| crystal | system | theory | remark | result |
|---|---|---|---|---|
| (100)-oriented Si$_{0.5}$Ge$_{0.5}$ with a 2×1 surface whose dimer atoms each carry one H | etch step (*Ge)GeH3 → *GeH + GeH2(g) (GeH2 leaving; once the site has reacted with 2 H2), 1.22 nm² cell | RPBE//r2SCAN+rVV10 | r2SCAN+rVV10 missed its lab check on desorption; may include the relief of strain in an etched pit; one random arrangement of the alloy | reaction energy to separated products 1.39 eV |
| gallium phosphide (GaP) | O$_\text{P}$–Si$_\text{Ga}$ complex, charge +1, spin 1/2, about Cs symmetry, nucleus: Ga with 3 P at 2.33 to 2.36 Å, with the most spin, mean of 2 alike | HSE06 hybrid DFT | this charge is never the stable one; the isotropic part lacks core polarization | ⁶⁹Ga A-tensor eigenvalue of least magnitude 529 MHz; intermediate-magnitude principal value of the ⁶⁹Ga hyperfine tensor 533 MHz; ⁶⁹Ga A-tensor eigenvalue of largest magnitude 689 MHz |
| non-crystalline HfO$_2$ carrying 6.7 fluorine atoms per nm² of surface | surface Hf atom (bonded to 3 O and 4 F, and to N of the adsorbate; 2.7 Å below the adsorbate-free surface's top heavy atom) beside intact adsorbed N2, coverage 0.84 per nm² | PBEsol ΔSCF on r2SCAN+rVV10 geometries | its lab check passed, but had no case like this; one small patch, and a learned potential made the glass; the surface is metastable, as it has a lower form; its calibration, in a metal, may not carry over; less sure for a transition metal in a compound | Hf 4f7/2 BE (vs. E$_{vac}$ of the adsorbate-free surface, one-point calibration to experiment) 22.43 eV |
| loss of one H atom from adsorbed HN(CH$_3$)$_2$ to the Co/Si-terminated CoSi$_2$(110) surface, leaving N(CH$_3$)$_2$* and H* | - | r2SCAN+rVV10//rev-vdW-DF2 | the same calculation in rev-vdW-DF2 missed its lab check | activation barrier relative to the adsorbed reactant 1.12 eV; apparent activation energy relative to the gas-phase reactant -0.25 eV |
| amorphous In-Ga-Zn-O (In:Ga:Zn = 3:2:1) | O atom (bonded to 3 In and 1 Zn at 2.12 to 2.24 Å), defect-free, quenched sample 4 | r2SCAN with semicore states | such values missed their lab check; a learned potential made the glass | ¹⁷O quadrupolar coupling constant C_Q 3.27 MHz |
| H_i near the SiO$_2$/Si-strained Si$_{0.75}$Ge$_{0.25}$(110) interface | 2.2 Å into the Si0.75Ge0.25 from interface 1, bonded to 2 Si at charge +1, bonded to 1 Si at charge -1 | r2SCAN meta-GGA | one site in one model; the same calculation in HSE06 missed its lab check | U_eff (q = 0) 0.46 eV |
| clean GaN(10-10) surface | C atom (bonded to 2 O, and to N of the surface) of intact adsorbed CO2, coverage 1.01 per nm² | r2SCAN on r2SCAN+rVV10 geometries | - | Bader atomic charge q(C) in the electronic ground state 2.04 e |
| hydroxylated wurtzite-phase ZnO(10-10) carrying 3.0 terminal and 3.0 bridging OH with 3.0 co-adsorbed H$_2$O per nm² | F atom (in F6Mo; bonded to Mo, and to Zn of the surface; one of 3 alike) of reacted MoF6 (turned into F6MoO (with O from the slab, on Zn)), coverage 0.75 per nm² | r2SCAN+rVV10 | other products may be lower | d(F–Mo) 2.04 Å; d(F–Zn_surf) 2.17 Å; height z (z = 0 at the top heavy atom of the adsorbate-free surface) 0.2 Å |
| amorphous In-Zn oxide (In:Zn = 1:5) | Zn atom (bonded to 4 O; to 5 O without the defect; 3.32 Å from the defect) at an O vacancy holding two H (charge 0; as two H on metals; the missing O was bonded to 2 In and 2 Zn; nearest metals Zn at 1.9 Å, In at 2.2 Å, In at 2.5 Å, Zn at 2.7 Å and Zn at 3.6 Å) | r2SCAN meta-GGA | not checked against measurements; a learned potential made the glass; with the core hole its sign may differ | Zn 1s binding energy shift without final-state effects, relative to the Zn average in the defect-free film 0.55 eV; Zn 1s binding energy shift without final-state effects, relative to the same atom in the absence of the defect 0.27 eV |
| otherwise H-passivated (111) surface of Si | band of the symmetric Si-H stretch of SiH3 bonded to Si (one mode per cell) at the reacting site after the step Si2H6(g) → Si2H5* + H* (at two neighbouring top atoms (bare Si and bare Si)), 1.2 nm² cell | r2SCAN+rVV10 | not checked against measurements; the product may have lower forms | absolute IR intensity A per cell (E-field perpendicular to the surface) 55 km/mol |
| reactant complex (RC) of the protolysis IrCl3(g) + N2H4(g) → Ir(NH2NH)Cl2(g) + HCl(g) | triplet state | ωB97M-V//ωB97X-D3(BJ) | not checked against measurements; strong spin-orbit coupling is left out | ΔH_298 with respect to the isolated reactants -187.8 kJ/mol |
| [Ba(H$_2$O)$_9$]²⁺ + NO$_3$⁻ = [Ba(NO$_3$)(H$_2$O)$_8$]⁺ + H$_2$O (aqueous) | ligand, in any protonation state: nitrate | PBE0-D3(BJ)/SMD//B3LYP-D4 with no outer waters | the same calculation in ωB97M-V/SMD missed its lab check; the method's mean absolute error on like measurements is 10.0 log units | log₁₀ K$_{bind}$ (25 °C) 0.9 |